Calculated properties

[r2SCAN] AlCu2GaO4 (R-3m): density ρ = 5.75 g/cm³, formation energy with respect to competing phases = 10 meV atom⁻¹, cohesive energy of the solid = 5.09 eV atom⁻¹
[r²SCAN+rVV10] AgBaGeLiS4 (P-421m): density ρ = 4.14 g/cm³, formation energy with respect to competing phases = -2 meV atom⁻¹, cohesive energy of the solid = 4.12 eV atom⁻¹
[PBEsol] BaIn4LaNi4 (P2/m): density ρ = 7.71 g/cm³, formation energy with respect to competing phases = 50 meV atom⁻¹, total density of states (TDOS) at E_F = 0.64 per eV per atom
[r²SCAN+rVV10] Al2SiO5 (C2/c): density ρ = 4.01 g/cm³, formation energy with respect to competing phases = 77 meV atom⁻¹, cohesive energy of the solid = 6.51 eV atom⁻¹ [experiment: Al2SiO5 (β): density = 3.25 g/cm³]
[r²SCAN+rVV10] tin monosulfide (SnS) (R3m): density ρ = 5.10 g/cm³, cohesive energy of the solid = 3.70 eV atom⁻¹ [experiment: SnS (Pnma): cohesive energy = 682 kJ/mol (heats of formation); SnS (orthorhombic, Pnma): density = 5.22 g/cm³ (298 K)]
[r²SCAN+rVV10] Li3Na3Sb2 (P3m1): density ρ = 2.88 g/cm³, formation energy with respect to competing phases = 24 meV atom⁻¹, cohesive energy of the solid = 2.37 eV atom⁻¹
[r²SCAN+rVV10] CuLaSeTe (P3m1): density ρ = 6.08 g/cm³, formation energy with respect to competing phases = 103 meV atom⁻¹, cohesive energy of the solid = 4.69 eV atom⁻¹
[LDA] Ru4Sc2WZr (R-3m): density ρ = 10.41 g/cm³, formation energy with respect to competing phases = 5 meV atom⁻¹, total density of states (TDOS) at E_F = 0.13 per eV per atom
[r2SCAN] Nb9Ni11Sn11 (C2): density ρ = 8.06 g/cm³, formation energy with respect to competing phases = 9 meV atom⁻¹, cohesive energy of the solid = 4.96 eV atom⁻¹, total density of states (TDOS) at E_F = 0.24 per eV per atom
[r2SCAN] Ba4Cu3Te3 (P-3m1): density ρ = 5.24 g/cm³, formation energy with respect to competing phases = 74 meV atom⁻¹, cohesive energy of the solid = 3.87 eV atom⁻¹, total density of states (TDOS) at E_F = 0.26 per eV per atom
[r²SCAN+rVV10] La2MgN4Si (P21/m): density ρ = 5.85 g/cm³, formation energy with respect to competing phases = 19 meV atom⁻¹, cohesive energy of the solid = 5.79 eV atom⁻¹
[r²SCAN+rVV10] CaLi2S4Si (I-42m): density ρ = 2.29 g/cm³, formation energy with respect to competing phases = -4 meV atom⁻¹, cohesive energy of the solid = 4.36 eV atom⁻¹
[rev-vdW-DF2] Zr2N3H2 (R-3m): density ρ = 5.14 g/cm³, formation energy with respect to competing phases = 77 meV atom⁻¹, total density of states (TDOS) at E_F = 0.16 per eV per atom
[r²SCAN+rVV10] titanium diantimonide (TiSb2) (C2/m): density ρ = 7.24 g/cm³, formation energy with respect to competing phases = 118 meV atom⁻¹, cohesive energy of the solid = 3.84 eV atom⁻¹, total density of states (TDOS) at E_F = 0.34 per eV per atom
[r2SCAN] Al3As3MgTe (Pmc21): density ρ = 3.76 g/cm³, formation energy with respect to competing phases = 70 meV atom⁻¹, cohesive energy of the solid = 3.59 eV atom⁻¹
[r2SCAN] Ni2Cu4C (P-3m1): density ρ = 8.65 g/cm³, formation energy with respect to competing phases = 104 meV atom⁻¹, cohesive energy of the solid = 4.54 eV atom⁻¹, total density of states (TDOS) at E_F = 0.58 per eV per atom
[r²SCAN+rVV10] LiMgNaSe4Sn (I-4): density ρ = 3.77 g/cm³, formation energy with respect to competing phases = 22 meV atom⁻¹, cohesive energy of the solid = 3.42 eV atom⁻¹
[r²SCAN+U] perovskite CaCrO3: density ρ = 4.44 g/cm³, formation energy with respect to competing phases = 47 meV atom⁻¹
[r²SCAN+rVV10] Cs2HfNiAs2 (P-4m2): density ρ = 5.04 g/cm³, cohesive energy of the solid = 3.89 eV atom⁻¹, total density of states (TDOS) at E_F = 0.402 per eV per atom
[r2SCAN] GaHSeSi (Pnma): density ρ = 3.72 g/cm³, cohesive energy of the solid = 3.40 eV atom⁻¹
[r2SCAN] CoSn4V (P4/nbm): density ρ = 8.15 g/cm³, formation energy with respect to competing phases = 98 meV atom⁻¹, cohesive energy of the solid = 3.69 eV atom⁻¹, total density of states (TDOS) at E_F = 0.39 per eV per atom
[r2SCAN] Ag3As2O7 (Pnma): density ρ = 5.62 g/cm³, cohesive energy of the solid = 3.70 eV atom⁻¹, total density of states (TDOS) at E_F = 0.318 per eV per atom
[r2SCAN] Sc4Hf3Zr2C6N2HF (R3m): density ρ = 7.32 g/cm³, formation energy with respect to competing phases = 34 meV atom⁻¹, cohesive energy of the solid = 6.96 eV atom⁻¹, total density of states (TDOS) at E_F = 0.08 per eV per atom
[r2SCAN] SrMgSi (Pnma): density ρ = 3.05 g/cm³, formation energy with respect to competing phases = 12 meV atom⁻¹, cohesive energy of the solid = 3.19 eV atom⁻¹